{"compound": "thermal ALD of Mo on Mo(110) from Mo(N(CH3)2)4, then AlH3(N(CH3)3)", "system": "doses: 10 Pa for 2 s then 100 Pa for 10 s, with 5 s purges", "method": "a mean-field microkinetic model on r2SCAN+rVV10//rev-vdW-DF2 (worse than guessing on published processes)", "remark": "this model missed its lab check; the model has no sink for the precursor's carbon, so any that stays limits growth; saturation is unsure, as dense layers rebuild the surface; the cycles deposit an excess of the co-reactant's metal, with solid C favoured; the co-reactant alone keeps depositing its own metal", "net Mo loading per cycle at T = 400 °C [atoms/nm²]": 0.040}